DFT results

We ran r2SCAN meta-GGA on a Zn atom (bonded to 5 O at 1.99 to 2.19 Å) (the lower in coupling of 2 such) in amorphous InGaZnO4 of low density (5.24 g/cm³) (defect-free, quenched sample 5) (remark: such values missed their lab check; a learned potential made the glass) and found that its C_Q (e²qQ/h) of ⁶⁷Zn is -17.0 MHz and its η (EFG) is 0.71.